Computed values

LDA gives orthorhombic LiAu3 in Fmmm a density of states within about 0.4 eV of the Fermi energy of 0.226 states/eV per atom.

PBEsol gives neutral V_Ti in monoclinic Ti2NbAl9 in C2/m (36-atom cell) a density of states within about 0.4 eV of the Fermi energy of 0.361 states/eV per atom.

PBE+D3(BJ) gives Sc_Nb in hexagonal NbWS4 in P-6m2 (25% Sc) (remark: doubtful: the average over energy may be far from the value at the Fermi level itself, and can even change the other way) a density of states within about 0.4 eV of the Fermi energy of 0.275 states/eV per atom.

SCAN predicts that monoclinic TiNbVTaO8 in Pm has a density of states within about 0.4 eV of the Fermi energy of 0.252 states/eV per atom, a spin polarisation near the Fermi level of 73.72 % and a highest spin magnetic moment among all atomic sites of 2.127 μB.